Computed values

crystal; symmetry; system; theory; remark; result
HfNi3Pt4; I4/mmm; -; r2SCAN + SOC; -; "magnetic anisotropy constant K -3.49 MJ/m³; magnetocrystalline anisotropy (MCA) -1.2 meV per magnetic atom"
Ho2Si4CN6; P21/c; V on Ho's site, site 4e at 0.16 0.09 0.42; DD-RSH-CAM; 4f levels left out; (+/0) charge transition level above the VBM 0.61 eV
wollastonite (CaSiO3); P-1; N on O's site, site 2i at 0.27 0.32 0.28, in the growth that favours it most; r2SCAN with HSE06 band edges; -; formation energy (charge +2, Fermi level at VBM) 0.34 eV
FeNi5; Amm2; -; r2SCAN + SOC; -; "orbital magnetic moment of iron with spins along the b axis 0.049 μ_B; orbital moment of Fe for a-axis magnetisation 0.052 μ_B"
GaNOZn; Pca2_1; Li-on-Zn substitution; DD-RSH-CAM; further charges may be stable; "(0/−) charge transition level above the VBM 1.50 eV; (0/−) charge transition level below the CBM 1.93 eV"
Y4AuGa3; Pmm2; -; r2SCAN; -; "electric field gradient Vzz at Au -19.6 ×10²¹ V/m²; electric field gradient asymmetry η at the gold nucleus 0.83; Au NQCC (absolute value) 259 MHz; highest ν_NQR(Au) 144 MHz"
vertical PdSe2/PtSSe heterostructure of monolayers; -; -; r2SCAN+rVV10; -; potential step due to the interface dipole 0.00 eV
As3Cs2; Fmmm; -; r2SCAN+rVV10 shifted to the HSE06 gap; -; α at 589 nm (direct transitions only) 26 per μm
Pd9Pt2Sb; P4/mmm; -; r2SCAN; -; "electric field gradient Vzz at Pt -2.50 ×10²¹ V/m²; electric field gradient asymmetry η at the platinum nucleus 0.00"
AuCoSe2; P2_1/m; Au-197 Mossbauer data; r2SCAN; -; "quadrupolar splitting for Au -4.22 mm/s; electric field gradient Vzz at Au -39.8 ×10²¹ V/m²; electric field gradient asymmetry η at the gold nucleus 0.02"
Cd2K3O6Sb; C2/m; Ba-on-K substitution, 4g site at (0, 0.32, 0), under growth conditions most favorable to the defect; r2SCAN with HSE06 band edges; -; formation energy (charge 0, Fermi level at VBM) 1.55 eV
AuGa2Ti5; I4/mcm; -; r2SCAN; -; number of electrons outside the atoms per formula unit 0.10
Sr8PN2; C2/m; -; r2SCAN+rVV10; -; "electric field gradient Vzz at P -3.19 ×10²¹ V/m²; electric field gradient asymmetry η at the phosphorus nucleus 0.25; electric field gradient Vzz at N 0.66 ×10²¹ V/m²; electric field gradient asymmetry η at the nitrogen nucleus 0.74; N NQCC (absolute value) 0.327 MHz; highest ν_NQR(N) 0.305 MHz"
AsAuCa; P6_3/mmc; -; r2SCAN; -; "electric field gradient Vzz at Au 41.9 ×10²¹ V/m²; electric field gradient asymmetry η at the gold nucleus 0.00"
NbPt12Zn3; P4/mmm; -; r2SCAN; -; "Nb NQCC (absolute value) 0.687 MHz; highest ν_NQR(Nb) 0.114 MHz"
B2Ca2O7Si; P-42_1m; Si vacancy; HSE06; -; "(2+/0) charge transition level above the VBM 1.73 eV; (2+/0) charge transition level below the CBM 6.00 eV"
Cu2O(111) on Sb2TeSe2(0001); -; -; r2SCAN+rVV10 with HSE06 band edges; this method missed its lab check; valence band lineup (Cu2O measured from Sb2TeSe2) 0.01 eV
AlAuCuZr; P-6m2; Au-197 Mossbauer data; r2SCAN; -; "quadrupolar splitting for Au 0.17 mm/s; electric field gradient Vzz at Au 1.57 ×10²¹ V/m²; electric field gradient asymmetry η at the gold nucleus 0.00"
YIrBN; P4/nmm; -; r2SCAN; -; "electric field gradient Vzz at Ir 44.2 ×10²¹ V/m²; electric field gradient asymmetry η at the iridium nucleus 0.00; Ir NQCC (absolute value) 873 MHz; highest ν_NQR(Ir) 436 MHz"
Ag2HgSe2SiTe2; C2; -; r2SCAN+rVV10; -; "Ag a-axis RMS displacement at 298 K 0.222 Å; b-axis RMS displacement of Ag at 298 K 0.237 Å; rms thermal displacement of Ag atoms parallel to c at 298 K 0.215 Å; Hg a-axis RMS displacement at 298 K 0.195 Å; b-axis RMS displacement of Hg at 298 K 0.199 Å; rms thermal displacement of Hg atoms parallel to c at 298 K 0.195 Å"
AgAuY3; Cmcm; -; r2SCAN; -; "electric field gradient Vzz at Au -2.19 ×10²¹ V/m²; electric field gradient asymmetry η at the gold nucleus 0.33; Au NQCC (absolute value) 29.0 MHz; highest ν_NQR(Au) 14.7 MHz"
c-silicon; -; Bi at a substitutional site paired with Pt at a substitutional site; r2SCAN; -; (0/−) charge transition level above the VBM 0.66 eV
BaNbO6V; P3; -; r2SCAN; -; "√⟨u²⟩ per Cartesian component for Ba at 298 K 0.108 Å; √⟨u²⟩ per Cartesian component for Nb at 298 K 0.081 Å; √⟨u²⟩ per Cartesian component for V at 298 K 0.084 Å; √⟨u²⟩ per Cartesian component for O at 298 K 0.106 Å"
Ag2CdGeSe2Te2; Fmm2; -; r2SCAN+rVV10; -; "√⟨u²⟩ per Cartesian component for Ag at 0 K 0.058 Å; √⟨u²⟩ per Cartesian component for Cd at 0 K 0.051 Å; √⟨u²⟩ per Cartesian component for Ge at 0 K 0.044 Å; √⟨u²⟩ per Cartesian component for Te at 0 K 0.045 Å; √⟨u²⟩ per Cartesian component for Se at 0 K 0.048 Å"
Au2InMg7; I4/mmm; -; r2SCAN; -; "electric field gradient Vzz at Au 1.04 ×10²¹ V/m²; electric field gradient asymmetry η at the gold nucleus 0.00; Au NQCC (absolute value) 13.8 MHz; highest ν_NQR(Au) 6.89 MHz"
Al10Fe2Hf; Cmcm; -; r2SCAN; -; "average net Bader charge per Fe atom -5.29 e; average net Bader charge per Al atom 0.93 e"
AuBr4Fr; P2_1/c; -; r2SCAN+rVV10; -; "electric field gradient Vzz at Au 4.57 ×10²¹ V/m²; electric field gradient asymmetry η at the gold nucleus 0.47; Au NQCC (absolute value) 60.5 MHz; highest ν_NQR(Au) 31.3 MHz"
Ba8N2Pt; C2/c; -; r2SCAN+rVV10; -; number of electrons outside the atoms per formula unit 0.29
Pd2Se6V; C2/m; -; r2SCAN + SOC; -; "Pd orbital magnetic moment (spin quantization axis along [1 0 −0.41]) 0.004 μ_B; V orbital magnetic moment (spin quantization axis along [1 0 −0.41]) -0.042 μ_B; Pd orbital magnetic moment (spin quantization axis along [0.27 0 1]) 0.000 μ_B; V orbital magnetic moment (spin quantization axis along [0.27 0 1]) -0.035 μ_B"
IrSSb; Pca2_1; -; r2SCAN; signs depend on the cell's orientation; linear EO (Pockels) coefficient r33 0.09 pm/V
AuHg2In3Li3; P-62m; Au-197 Mossbauer data; r2SCAN; -; "quadrupolar splitting for Au 1.21 mm/s; electric field gradient Vzz at Au 11.5 ×10²¹ V/m²; electric field gradient asymmetry η at the gold nucleus 0.00"
Fe2IrNb; P4/mmm; -; r2SCAN; -; electric field gradient asymmetry η at the iron nucleus 0.19